- Zr8N3O2 in C2/m, (110) surface, 16.5 Å film: hybrid DFT (HSE06) (remark: doubtful: it includes the strain energy of another functional's geometry) surface energy γ 1.90 J/m^2
- Cd4ZnTe5(100) surface in I-4, 20.2 Å thick layer: r2SCAN+D4 (remark: doubtful: it includes the strain energy of another functional's geometry) surface energy γ 0.60 J/m^2
- LaInAl(11-20) surface in P-6m2, 11.9 Å thick layer: AM05 (remark: doubtful: it includes the strain energy of another functional's geometry) surface energy γ 1.11 J/m^2
- Fe3CoNi6(010) surface in P21/m, 4.0 Å thick layer: DFT-PBEsol surface energy γ 2.37 J/m^2
- MgBeZn2Te4(11-20) surface in P3m1, 10.6 Å thick layer: HISS (remark: doubtful: it includes the strain energy of another functional's geometry) surface energy γ 0.25 J/m^2
- TlAt (thallium astatide) in Fm-3m, (001) slab, 10.5 Å thick layer: r2SCAN+rVV10+SOC surface energy γ 0.19 J/m^2
- MgZrRh(010) surface in Pnma, 9.4 Å thick layer: DFT-PBEsol surface energy γ 1.48 J/m^2
- Nb4InC2Se in P-6m2, (11-20) surface, 8.1 Å film: DFT (r2SCAN) surface energy γ 2.04 J/m^2
- Fe4CoGa2(0001) surface in R-3m, 5.8 Å thick layer: PET-OMat-S (machine-learned potential) surface energy γ 2.18 J/m^2
- Ti6ZnTe2 in P-62m, (10-10) surface, 18.3 Å film: optB86b-vdW (remark: doubtful: it includes the strain energy of another functional's geometry) surface energy γ 1.50 J/m^2
- BaSrCu2Si2(11-20) surface in P-3m1, 4.1 Å thick layer: SG4 (remark: doubtful: it includes the strain energy of another functional's geometry) surface energy γ 0.94 J/m^2
- CsVSe3(110) surface in C2221, 19.4 Å thick layer: r2SCAN+SOC (remark: doubtful: it includes the strain energy of another functional's geometry) surface energy γ 0.15 J/m^2
- AuAg2In(100) surface in I-4m2, 8.3 Å thick layer: WC (remark: doubtful: it includes the strain energy of another functional's geometry) surface energy γ 1.12 J/m^2
- NbW2Mo4(100) surface in I4mm, 7.9 Å thick layer: PET-OMAD-S (machine-learned potential) (remark: doubtful: the cell's symmetry or starting geometry may have kept it from a lower structure) surface energy γ 3.68 J/m^2
- Ni3GeSi(11-20) surface in P-6m2, 7.6 Å thick layer: DFT (r2SCAN) surface energy γ 1.68 J/m^2
- Cs2NaFeH6(11-20) surface in P-3m1, 9.2 Å thick layer: DFT-PBEsol surface energy γ 0.22 J/m^2